tetragonal Fe5Ni3(111) surface [P4/mmm, No. 123]; DFT-r2SCAN; specific surface energy: 2.47 J m⁻²
Sm4Re3Al5 [C2221], (021) surface; DFT-r2SCAN; specific surface energy: 1.53 J m⁻²
trigonal ThOs2P2(01-11) surface [P3221, No. 154]; DFT-r2SCAN; specific surface energy: 1.85 J m⁻²
orthorhombic LiCu2PS4(230) surface [Pmn21, No. 31]; DFT-r2SCAN; specific surface energy: 0.34 J m⁻²
orthorhombic CaPd2Ga2(110) surface [Fddd, No. 70]; DFT-r2SCAN; specific surface energy: 0.93 J m⁻²
triclinic La7Mg5Hf3TaO24(010) surface [P1, No. 1]; DFT-r2SCAN; specific surface energy: 1.28 J m⁻²
orthorhombic PaCoSi(211) surface [Pnma, No. 62], non-spin-polarized; DFT-r2SCAN; specific surface energy: 1.49 J m⁻²
M-YTaO4(010) surface; DFT-r2SCAN; specific surface energy: 0.79 J m⁻²
cubic NaSbSe2(210) surface [Fd-3m, No. 227]; r2SCAN+rVV10; specific surface energy: 0.34 J m⁻²
Ca2Cu6P5 [I4/mmm], (107) surface; DFT-r2SCAN; specific surface energy: 0.63 J m⁻²
monoclinic Zn24Be7PtTe32(42-1) surface [C2, No. 5]; DFT-r2SCAN; specific surface energy: 0.32 J m⁻²
Rb6Cu3MnTa2Se4S8 [Fddd], (012) surface; DFT-r2SCAN; specific surface energy: 0.20 J m⁻²
Sr3In2Ge3O12 garnet(211) surface; r2SCAN+rVV10 (remark: may be polar); specific surface energy: 1.85 J m⁻²
tetragonal MgPt2Sn3(111) surface [P42/mcm, No. 132]; DFT-r2SCAN; specific surface energy: 0.74 J m⁻²
orthorhombic Ce2MnN3(001) surface [Immm, No. 71]; r2SCAN+rVV10; specific surface energy: 1.54 J m⁻²
Sc2Fe3Al [P63/mmc], (10-11) surface; DFT-r2SCAN; specific surface energy: 1.96 J m⁻²